compound & case & functional & remark & result \\
\hline
bare Co(0001) & reaction [C4H9S]* + CoCp2 → C5H5* + [C4H9S]Co(C5H5) (CoCp2 = bis(cyclopentadienyl)cobalt) at a full inhibitor layer of butanethiol (bound by BuSH → C4H9S* + ½ H2; 6.1 per nm²), less one molecule per cell,, 1.47 nm² cell, gas at 10 Pa & transition-state theory on r2SCAN+rVV10 & not checked against measurements; a structure isn't fully relaxed; an inhibitor lifts off the surface, over an unknown barrier; from a constrained structure, not a true saddle; its electronic state is in doubt; with estimated vibrations & log10 of the forward prefactor in s⁻¹ at 250 °C, with the adsorbed state as the initial state 11.2; log10(k/s⁻¹) from the adsorbed state at 250 °C -14.3 \\
clean Cu(100) surface & RuO4 adsorbed, 1.01 nm² supercell & transition-state theory on optB88-vdW//r2SCAN+rVV10 & not checked against measurements & kB T² d ln k_des/dT for molecular desorption at 250 °C 2.70 eV; log10 of the molecular desorption rate constant in s⁻¹ at 150 °C -16.1; log10 of the molecular desorption rate constant in s⁻¹ at 250 °C -9.9; log10 of the molecular desorption rate constant in s⁻¹ at 350 °C -5.8; log10 of the molecular desorption rate constant in s⁻¹ at 450 °C -2.8 \\
a-Si₃N₄ with an areal density of 4.3 per nm² for NH₂ and 4.3 per nm² for NH & (cyclopentadienyl)tris(dimethylamido)hafnium adsorbed on a full inhibitor layer of octylphosphonic acid (bound by OctPO3H2 + NH2* → PC8H18O3* + NH3; 4.3 per nm²), A = 1.16 nm², P = 10 Pa & transition-state theory on rev-vdW-DF2//r2SCAN+rVV10 & not checked against measurements; one patch of a glass that a learned potential made; the slab has a lower form; with estimated vibrations & log₁₀ of the equilibrium fractional surface coverage of the undissociated molecule at 250 °C, reactions excluded -10.8 \\
amorphous InGaZnO₄ surface with an OH density of 6.9 nm⁻² & reaction Ru(dmbd)(CO)3 → RuC9H10O3* (in which its C bonds to the surface's O; Ru(dmbd)(CO)3 = tricarbonyl(2,3-dimethylbutadiene)ruthenium), 1.16 nm² supercell & r2SCAN+rVV10 & this method missed its lab check on barriers; one patch of a glass that a learned potential made; the slab has a lower form & energy barrier with respect to the adsorbed state 0.95 eV; transition-state energy relative to the separated reactants 0.02 eV \\
clean Mo(110) surface & reaction C2H5O* → C2H5* + O* at a full inhibitor layer of ethanol (bound by EtOH → C2H5O* + ½ H2; 5.9 per nm²), 1.54 nm² supercell & transition-state theory on optB88-vdW//r2SCAN+rVV10 & r2SCAN+rVV10 missed its lab check on layers' densities and losses; the reference surface relaxed to a lower form; the top and products are at different molecules of the layer; with estimated vibrations & forward Arrhenius activation energy at 250 °C 0.76 eV; log10 of the forward rate constant in s⁻¹ at 250 °C 6.2; log10 of the forward turnover frequency in s⁻¹ at 250 °C, neglecting the reverse reaction 6.2 \\
bare TaN(100) (cubic, distorted) & reaction Ru(EtCp)(dmpd) → C14H19Ru* + H* (by C-H scission, with the H going to the surface's N; Ru(EtCp)(dmpd) = (2,4-dimethylpentadienyl)(ethylcyclopentadienyl)ruthenium), A = 1.54 nm², P = 10 Pa & transition-state theory on r2SCAN+rVV10 & this method missed its lab check on sticking probabilities; a higher saddle may lie on the way; a structure isn't fully relaxed; crowded by its periodic images; its electronic state is in doubt; the adsorbed molecule has a nearly broken bond; the ideal slab's distortion is peculiar to this cell; the product can fall back, so it assumes a further step that takes 1 s; with estimated vibrations & common logarithm of the net per-site reaction rate in s⁻¹ at 150 °C, competition from other reactions ignored -6.0; common logarithm of the net per-site reaction rate in s⁻¹ at 250 °C, competition from other reactions ignored -4.4; common logarithm of the net per-site reaction rate in s⁻¹ at 350 °C, competition from other reactions ignored -3.5; common logarithm of the net per-site reaction rate in s⁻¹ at 450 °C, competition from other reactions ignored -2.8 \\
amorphous HfO₂ surface with an OH density of 6.7 nm⁻² & reaction O-H* + GaCl3 → O-GaCl2* + HCl at a full inhibitor layer of (dimethylamino)trimethylsilane (bound by SiMe3(NMe2) + H* → SiC3H9* + C2H7N; 2.5 per nm²), less one molecule per cell,, 1.19 nm² supercell & HSE06-D3(BJ)//r2SCAN+rVV10 & not checked against measurements; from a constrained structure, not a true saddle; one patch of a glass that a learned potential made; the true top may be higher & transition-state energy relative to the separated reactants -1.51 eV; ΔETS, inhibited minus uninhibited surface, each at its best site -0.16 eV \\
H-terminated Si₀.₅Ge₀.₅(100)-(2×1) (one H per dimer atom) & reaction Si-H* + MoO2Cl2 → Si-(MoO2Cl2·H)*, 1.22 nm² supercell & optB88-vdW//r2SCAN+rVV10 & r2SCAN+rVV10 missed its lab check on barriers; one random arrangement of the alloy & energy barrier with respect to the adsorbed state 0.63 eV; transition-state energy relative to the separated reactants 0.09 eV \\
clean W(110) surface & inhibitor layer of 1,2-ethanedithiol (bound by ethanedithiol → C2H5S2* + ½ H2), 1.48 nm² supercell & rev-vdW-DF2//r2SCAN+rVV10 & r2SCAN+rVV10 missed its lab check on layers' densities and losses & reaction energy per added molecule from 0 to 0.7 per nm² -3.56 eV \\
clean Ru(0001) surface & reaction [C6H5N]H* + Hf(OtBu)4 → [C6H5N]Hf(OtBu)3* + tBuOH (Hf(OtBu)4 = tetrakis(tert-butoxo)hafnium) at a full inhibitor layer of aniline (bound by aniline → C6H6N* + ½ H2; 1.9 per nm²), A = 1.57 nm², P = 10 Pa & transition-state theory on r2SCAN+rVV10 & not checked against measurements; with estimated vibrations & log10 k in s⁻¹ for the product desorption step at 250 °C 9.4; log10 of the reaction probability per surface collision at 250 °C -2.1 \\
TiN(111) covered by a complete O layer continuing the N sublattice, with H on one third of the O atoms & reaction C5H13O3Si* + H2O → C5H14O3Si + OH* at a full inhibitor layer of trimethoxy(propyl)silane (bound by Si(nPr)(OMe)3 + H* → SiC5H13O2* + CH4O; 1.8 per nm²), 1.62 nm² supercell & optB88-vdW//r2SCAN+rVV10 & r2SCAN+rVV10 missed its lab check on layers' densities and losses & reaction energy from the separated reactants to the adsorbed products -0.42 eV; overall reaction energy, separated reactants to separated products 1.41 eV; by-product desorption energy 1.83 eV \\
AlN(0001) terminated by 75% Al-NH₂ and 25% Al-NH₃, following the surface step N-H(s) + MoO₂Br₂ → N-MoO₂Br(s) + HBr & reaction MoO2Br* + H2 → MoHO2* + HBr, 1.00 nm² supercell & ωB97M-V//r2SCAN+rVV10 & not checked against measurements; an unconfirmed saddle; the polar slab has an unscreened field; the precursor's own reaction is doubtful & energy barrier with respect to the adsorbed state 1.66 eV; transition-state energy relative to the separated reactants 1.57 eV \\
amorphous SiO₂ surface with an OH density of 4.1 nm⁻² & HfCl4 adsorbed on a full inhibitor layer of octylphosphonic acid (bound by OctPO3H2 + OH* → PC8H18O3* + H2O; 4.1 per nm²), less one molecule per cell,, A = 1.45 nm², P = 10 Pa & transition-state theory on r2SCAN+rVV10 & not checked against measurements; it binds more strongly between the inhibitors; one patch of a glass that a learned potential made; rates may be too high at low temperature; the reference layer relaxed to a lower form; the slab has a lower form; with estimated vibrations & log₁₀ of the equilibrium fractional surface coverage of the undissociated molecule at 250 °C, reactions excluded -7.1 \\
amorphous RuO₂ film on Ru(0001) bearing 3.8 OH/nm² (model of the native oxide on Ru) & reaction O-H* + Mo(NtBu)2(NMe2)2 → O-Mo(NtBu)(NHtBu)(NMe2)2* (Mo(NtBu)2(NMe2)2 = bis(tert-butylimido)bis(dimethylamido)molybdenum), 1.57 nm² supercell & r2SCAN+rVV10 & one patch of a glass that a learned potential made & d(H–N) of the new bond in the product 1.02 angstrom; d(Mo–O) of the new bond in the product 2.13 angstrom \\
rutile SnO₂(110) bearing 4.7 on-top (terminal) OH and 4.7 bridging OH per square nanometre & reaction C3H9OSi* + H* → C3H10OSi at a full inhibitor layer of (dimethylamino)trimethylsilane (bound by SiMe3(NMe2) + H* → SiC3H9* + C2H7N; 2.3 per nm²), 1.29 nm² supercell & transition-state theory on rev-vdW-DF2//r2SCAN+rVV10 & r2SCAN+rVV10 missed its lab check on layers' densities and losses; sensitive to the slab's thickness & Ea for desorption of the gaseous product (Arrhenius, 250 °C) 1.86 eV; log10 k in s⁻¹ for the product desorption step at 250 °C 0.9 \\
Si(100)-(2×1), with one H on each dimer atom, carrying the product of Si-H* + MoCp2H2 → Si-MoH2(C5H5)* + CpH & H2 adsorbed, A = 1.18 nm², P = 10 Pa & transition-state theory on r2SCAN+rVV10 & not checked against measurements; the precursor's own reaction is doubtful & log₁₀ of the equilibrium fractional surface coverage of the undissociated molecule at 250 °C, reactions excluded -6.6 \\